{"compound": "In2S3", "space_group": "R-3c", "system": "Ag substituting for In, 1 in 16", "observed": "undoped In2S3 (β, I41/amd): band gap = 2.0 eV", "method": "HSE06", "remark": "doubtful", "calculated max. energy gap near E_F [eV]": 0.791}